Computed values

Compound  Space group  Case  Method  Remark  Result  measured
lanthanum lutetium oxide (LaLuO3)  P3m1, #156  -  PW91  -  hole mass (harmonic mean over directions) 1.266 m_e  -
Pb6SeS2Te3  P31m, #157  -  r2SCAN meta-GGA  -  hole mass (harmonic mean over directions) 0.503 m_e  -
Si2O3H2  R-3  +2.4% uniaxial strain along [0001], other dimensions held  r2SCAN+D3(BJ)  doubtful  hole mass (harmonic mean over directions) 6.513 m_e  -
Y2SrTiO6 (yttrium strontium titanium oxide)  R32, #155  -  DFT (PBEsol)  doubtful  hole mass (harmonic mean over directions) 2.072 m_e  -
ordered MoSe0.5Te1.5  P3m1, #156  ε_biax = +1.5% in the (0001) plane, all other strains zero  PBE+D3(BJ)  -  hole mass (harmonic mean over directions) 1.321 m_e; energy relative to the unstrained cell 5.308 meV/atom; mean in-plane stress, positive in tension 2.514 GPa  -
LiInS2  P3m1  -  DFT (PBEsol)  -  hole mass (harmonic mean over directions) 0.783 m_e; shear modulus (Hill average) 14.13 GPa; Young's modulus (Hill average) 37.65 GPa; elastic constant C11 69.71 GPa; elastic constant C12 36.45 GPa  -
AlBNAs  P-6m2, #187  (0001) biaxial strain, ε = +0.5%  PBE+D3  -  hole mass (harmonic mean over directions) 1.016 m_e; energy relative to the unstrained cell 1.224 meV/atom; mean in-plane stress, positive in tension 2.470 GPa  -
ScGa3O6 (scandium gallium oxide)  R3, #146  -  r2SCAN meta-GGA  -  hole mass (harmonic mean over directions) 2.007 m_e  -
rubidium hydroxide (RbOH)  Cmcm, #63  applied [010]–[001] shear of +1.5%  optB86b-vdW  -  hole mass (harmonic mean over directions) 1.924 m_e  -
Ag2BiO3 (silver bismuth oxide)  Pc, #7  applied [100]–[010] shear of +1.12%  DFT (PBEsol)  doubtful: it relaxed to a cell whose proportions differ from the given one's by over 8%  hole mass (harmonic mean over directions) 1.288 m_e; energy relative to the unstrained cell 0.105 meV/atom; shear stress 0.217 GPa  -
Al4Se3S  P3m1  -  PBEsol+D3  -  hole mass (harmonic mean over directions) 0.493 m_e  -
K3Sb  P63/mmc  at 2 GPa  GLLB-SC  doubtful  hole mass (harmonic mean over directions) 2.022 m_e  -
hafnium oxysulfide (HfOS)  P213, #198  -  DFT (PBE)  -  hole mass (harmonic mean over directions) 0.603 m_e; shear modulus (Hill average) 58.12 GPa; Young's modulus (Hill average) 153.6 GPa; elastic constant C11 219.1 GPa; elastic constant C12 105.2 GPa  -
α-germanium nitride  -  (0001) biaxial strain, ε = -1%  r2SCAN meta-GGA  doubtful  hole mass (harmonic mean over directions) 1.413 m_e  -
ordered ZnSn0.5Ge0.5O3  R3, #146  -  DFT (PBE)  doubtful  hole mass (harmonic mean over directions) 2.436 m_e  -
BiGaSe2Te  Cm, #8  -  optB88-vdW  -  hole mass (harmonic mean over directions) 0.295 m_e  -
ordered W0.25Mo0.75S1.5Te0.5  Imm2, #44  -  rev-vdW-DF2  doubtful: the gap is so narrow that the bands may be inverted  hole mass (harmonic mean over directions) 2.204 m_e  -
arsenic(III) sulfide (As2S3)  C2/m, #12  in the As2Se3 lattice  revPBE+D3(BJ)  doubtful  hole mass (harmonic mean over directions) 0.581 m_e  -
cubic cesium lead fluoride  Pm-3m, #221  -  DFT (PBE)  doubtful  hole mass (harmonic mean over directions) 0.337 m_e  -
ordered MoSe0.25Te1.75  P3m1, #156  -0.5% axial strain in the [1-100] direction  DFT (PBEsol)  -  hole mass (harmonic mean over directions) 1.625 m_e  -
InGaO3 (indium gallium oxide)  R-3, #148  -2.4% axial strain in the [1-100] direction  revPBE  doubtful  hole mass (harmonic mean over directions) 1.460 m_e  -
2H-lead(II) iodide  -  (0001) biaxial strain, ε = -1.2%  MS2  -  hole mass (harmonic mean over directions) 0.659 m_e  -
geikielite (magnesium titanate)  -  (0001) biaxial strain, ε = -1%  DFT (PBE)  doubtful  hole mass (harmonic mean over directions) 2.529 m_e  -
TlMnF3  Pm-3m  -  DFT-LDA  -  hole mass (harmonic mean over directions) 3.454 m_e; largest spin moment on one atom 4.764 μB  ordered moment = 4.9 μB (cubic perovskite, for Mn, 4.2 K, neutron diffraction)
ordered Sn0.75Si0.25O2  P2, #3  +2% axial strain in the [100] direction  DFT (PBEsol)  doubtful  hole mass (harmonic mean over directions) 2.204 m_e  -
silver nitrite (AgNO2)  Imm2, #44  +2.4% axial strain in the [100] direction  DFT-LDA  -  hole mass (harmonic mean over directions) 1.349 m_e; energy relative to the unstrained cell 0.478 meV/atom; uniaxial stress, positive in tension 0.478 GPa  -
magnesium silicon arsenide (MgSiAs2)  Pna21, #33  -  PBE+D3(BJ)  -  hole mass (harmonic mean over directions) 0.295 m_e  -
ZrGeSiO6  P2, #3  -  r2SCAN meta-GGA  doubtful  hole mass (harmonic mean over directions) 2.717 m_e  -
ilmenite sodium bismuthate  R-3, #148  -  GLLB-SC  doubtful  hole mass (harmonic mean over directions) 3.909 m_e  -
cubic potassium bismuthide  Fm-3m, #225  -  DFT (PBE)  doubtful  hole mass (harmonic mean over directions) 0.173 m_e  -
orthorhombic perovskite barium metaplumbate  -  -1% axial strain in the [100] direction  r2SCAN meta-GGA  doubtful: the gap is so narrow that the bands may be inverted  hole mass (harmonic mean over directions) 0.643 m_e  -
CdZnSSe  P3m1  -0.75% biaxial strain in the (0001) plane  DFT (PBEsol)  -  hole mass (harmonic mean over directions) 0.292 m_e; energy relative to the unstrained cell 1.065 meV/atom; mean in-plane stress, positive in tension -0.802 GPa  -